First-principles data

With DFT-PBEsol, we obtain for Y$_{3}$AgZn$_{2}$(1 1 0) (P4/mmm, No. 123) (thickness t = 10.0 Å) a work function of 3.46 eV.

Calculations on Al substituting for B in MnB2TiO6 (R-3) (7.14% Al) with AK13 yield a net spin moment of the cell of 35 μB and a largest spin moment on one atom of 4.663 μB.